Simulation summary

monoclinic InGa2PAs2 (No. 8)
functional: PET-OMat-S (machine-learned potential)
Hill-averaged shear modulus G_H: 34.39 GPa
modulus of elasticity (Hill average): 86.43 GPa
VRH Poisson's ratio: 0.257
estimated Vickers hardness (empirical correlation): 5.192 GPa
longitudinal sound velocity v_l (polycrystalline): 4.630 km/s
v_t (polycrystal): 2.649 km/s

half-Heusler HfIrBi (F-43m)
functional: DFT (r2SCAN)
volume: 22.0 Å³ per atom